Q: What does DFT-r2SCAN give for Tl3SnV4O16 (Pmm2) (remark: the magnetic order is undecided)?
A: The maximum local magnetic moment is 0.33 μB, the saturation magnetization is 0.04 T, the absolute value of the spin polarization at EF is 62 % and the magnetic energy difference ΔE = E_other − EFM (lowest-energy other order) is 4 meV per magnetic atom.